Computed values

Compound	Symmetry	Case	Method	Remark	Result
bare, distorted (100) surface of cubic TaN	-	C atom (bonded to 3 H and O) of intact adsorbed MeOH, at a coverage of 0.65/nm²	r2SCAN ΔSCF on r2SCAN+rVV10 geometries	not checked against measurements; the thin slab distorts; the surface is metastable, as it has a lower form; the slab is probably too thin, so it may be 0.4 eV off	core-level C 1s binding-energy shift (relative to C bonded to 3 H and O in gaseous MeOH, after adding the adsorbate-free surface's work function) -1.44 eV; initial-state part of the C 1s shift (relative to C bonded to 3 H and O in gaseous MeOH, after adding the adsorbate-free surface's work function) 1.14 eV; final-state (screening) part of the C 1s shift (relative to C bonded to 3 H and O in gaseous MeOH, after adding the adsorbate-free surface's work function) -2.58 eV
cyclo-CH(SiCl₃)CHCHCHCH adsorbed on the Ni/Si-terminated NiSi(111) surface	-	-	r2SCAN+rVV10//rev-vdW-DF2	the same calculation in rev-vdW-DF2 missed its lab check on binding energies	harmonic free energy of adsorption at 10 Pa (200 °C) -0.73 eV; harmonic free energy of adsorption at 10 Pa (300 °C) -0.41 eV; harmonic free energy of adsorption at 10 Pa (400 °C) -0.09 eV
aluminum nitride	P6₃mc	ordered alloy formed by replacing 1 out of every 8 Al atoms with B, wurtzite, charge-neutral Al₇BN₈ supercell, space group P3m1, (10-10)[-12-10] shear, other stress components relaxed	HSE06 on r2SCAN geometries	not checked against measurements; the functionals may not fail in the same way; earlier instabilities weren't tested	ideal shear strength (estimated at r2SCAN's peak strain) 16.9 GPa
dissociation of an isolated IrFCl₂ molecule into IrFCl and Cl⁻ upon capture of a free electron	-	-	PBE0-D3(BJ)//ωB97X-D3(BJ)	not checked against measurements	thermochemical threshold energy at 0 K -0.89 eV
hydrogen-covered (0001) face of 4H-SiC with bilayer-high surface steps	-	reaction SiH2(g) + H* → SiH3* (insertion in a surface bond) at a surface C atom at a step's edge, 2.62 nm² slab cell	RPBE//r2SCAN+rVV10	not checked against measurements; a structure isn't fully relaxed	adsorption energy before reaction (negative if bound) 0.18 eV; reaction energy (from the separated reactants to the product) -1.64 eV
gaseous GaH(PH3)⁺	-	doublet, cation of: hydrido(phosphine)gallium	ωB97X-D3(BJ)	-	Ga-H distance (center to ligand) 1.573 Å; Ga-P distance 2.496 Å; H-Ga-P angle 112 degrees
P–W pair (neutral atoms, isolated)	-	lowest state found, E(AB) − E(A) − E(B)	scalar-relativistic MP2	not checked against measurements; lacks spin-orbit coupling, which matters here	interaction energy (1.6 Å apart) 3.538 eV; interaction energy (1.8 Å apart) -2.141 eV; interaction energy (2 Å apart) -3.413 eV
amorphous Ga2O3	-	Ga atom (neighbours O at 1.89, 1.89, 1.90, 1.95 and 2.14 Å; nearest metal Ga at 2.87 Å; 4.27 Å from the defect) at an O vacancy holding one H (charge 0; as H on metal; the missing O was bonded to 3 Ga; nearest metals Ga at 1.6 Å, Ga at 1.8 Å, Ga at 2.0 Å, Ga at 3.2 Å and Ga at 3.4 Å)	DFT (r2SCAN)	a learned potential made the glass; this form is never the stable one in HSE06	net s spin on the atom (in its PAW sphere) 0.004 electrons; net p spin on the atom (in its PAW sphere) 0.004 electrons; net d spin on the atom (in its PAW sphere) 0.001 electrons
monoclinic HfO2	P21/c	vacancy of O, charge +1, spin 1/2, on the O site with 3 Hf at a mean 2.08 Å, about C1 symmetry, nucleus: Hf with 6 O at 2.03 to 2.17 Å, 4.1 Å from the atom with the most spin	r2SCAN on HSE06 geometries	-	net spin on the atom (in its Voronoi cell) 0.183 electrons
LiPtIn₂	Fm-3m	r2SCAN-relaxed structure	PBEsol + Boltzmann transport with a constant mean free path	the same calculation in r2SCAN missed its lab check	apparent carrier density from the size of the mean Hall coefficient at 295 K 2.32 ×10²² cm⁻³; Hall mobility at 295 K per nm of mean free path 2.26 cm²/(V s)
non-crystalline Al₂O₃ with 7.2 surface OH groups per square nanometer	-	reaction Ru(dmbd)(CO)3 → Ru(dmbd)(CO)2* + CO (Ru(dmbd)(CO)3 = tricarbonyl(2,3-dimethylbutadiene)ruthenium), 1.11 nm² surface unit cell, gas-phase pressure of 10 Pa	transition-state theory on rev-vdW-DF2//r2SCAN+rVV10	this method missed its lab check on sticking probabilities; one patch of a glass that a learned potential made; the slab has a lower form	Arrhenius activation energy of the reaction from the adsorbed state (250 °C) 1.61 eV; log10 of the rate constant of the reaction from the adsorbed state in s⁻¹ (250 °C) -2.8; log10 of the reverse rate constant in s⁻¹ (250 °C) 7.6; log10 of the reaction probability per collision (250 °C) -13.8
perovskite SrZrO3	-	(001) film at -1% biaxial strain, space group P21/m, pseudocubic axes a ≤ b	DFT (PBEsol)	the same calculation in r2SCAN+rVV10 missed its lab check; r2SCAN+rVV10 missed a lab check of how strain shifts anatase's soft mode	soft-mode frequency along a 147 cm-1; soft-mode frequency along b 115 cm-1; soft-mode frequency along c 147 cm-1; soft-mode share of the ionic permittivity along a 0.18; soft-mode share of the ionic permittivity along b 0.19; soft-mode share of the ionic permittivity along c 0.13